Calculated properties

LiBaYICl5 [P1] / r2SCAN / conduction-band effective mass: 1.96 m0
tetragonal ULi4O5 [I4/m], +0.75% isotropic strain within the (001) plane / N12 / mean atomic volume: 9.9 Å³/atom
tetragonal Cu4KS3 [P4/mmm], -1% isotropic strain within the (001) plane / optB88-vdW / D(E) averaged from about 0.2 eV below to about 0.2 eV above E_F: 0.464 states/eV per atom
monoclinic Si3TeO8 [C2] / PBEsol / enthalpy of formation: -2.39 eV atom⁻¹